DFT results

With transition-state theory on r2SCAN+rVV10, we obtain for the ligand transfer F* + Si(CH3)4 → CH3* + SiF(CH3)3, which hands CH3 to a top Si atom (originally bonded to 3 O and 1 F) on α-cristobalite SiO2(101) with 4.9 F per nm² (1.63 nm² cell) (remark: this method missed its lab check on barriers) a log10 of the unimolecular rate constant in s⁻¹ at 150 °C, adsorbed state to transition state of -17.9, a log10 of the unimolecular rate constant in s⁻¹ at 250 °C, adsorbed state to transition state of -12.2 and a log10 of the unimolecular rate constant in s⁻¹ at 350 °C, adsorbed state to transition state of -8.3.